Simulation summary

Cd₂TeSe [P4̄m2]
functional: BLYP
remark: doubtful: it includes the strain energy of another functional's geometry
CdTe–CdSe mixing energy (F4̄3m endmembers as reference): 14.68 meV/atom